Calculated properties

We ran DFT (LDA) on Li₄CaAs₂ [No. 166] (remark: doubtful: it includes the strain energy of another functional's geometry) and found that its formation energy from the elements is -0.9 eV/atom. We ran MS-PBEl on In4N3Sb [Pmm2] and found that its formation energy from the elements is 0.3 eV/atom.